S at the asymmetric 35.4° grain boundary (1 -4 1)/(-11 -4 5) (Σ27) in L12 Al3Sc (energetically lowest configuration sampled, 1.88 solute atoms per square nanometre) was studied in r2SCAN (remark: the solute changed the boundary's structure; a lower structure may exist), where its shortest S–Al interatomic distance equals 2.30 Å and its mean Voronoi volume of the sulfur solutes equals 18.7 Å3.